Calculated properties

Compound & Case & Theory & Remark & k$_{iz}$ (Maxwellian, T$_{e}$ = 2 eV) [m³/s] & k$_{iz}$ (Maxwellian, T$_{e}$ = 3 eV) [m³/s] & k$_{iz}$ (Maxwellian, T$_{e}$ = 5 eV) [m³/s] & k$_{iz}$ (Maxwellian, T$_{e}$ = 10 eV) [m³/s] \\
\hline
gaseous Zn(tBu) & name: (tert-butyl)zinc & binary-encounter-Bethe (BEB) theory on Hartree-Fock orbitals with an ωB97M-V threshold & not checked against measurements & 1.1e-15 & 5.3e-15 & 2.5e-14 & 1.1e-13 \\
gaseous SO(OH) & name: hydroxooxosulfur & binary-encounter-Bethe (BEB) theory on Hartree-Fock orbitals with an ωB97M-V threshold & not checked against measurements & 1.1e-16 & 8.3e-16 & 5.6e-15 & 3.2e-14 \\
gaseous ZrCl4 & name: zirconium tetrachloride & binary-encounter-Bethe (BEB) theory on Hartree-Fock orbitals with an ωB97M-V threshold & not checked against measurements; Hartree-Fock's electronic state may differ from DFT's & 1.9e-16 & 2.2e-15 & 1.8e-14 & 1e-13 \\
gaseous Al(Me-amd) & name: (N,N'-dimethylacetamidinato)aluminium & binary-encounter-Bethe (BEB) theory on Hartree-Fock orbitals with an ωB97M-V threshold & not checked against measurements & 1.8e-15 & 8.2e-15 & 3.5e-14 & 1.4e-13 \\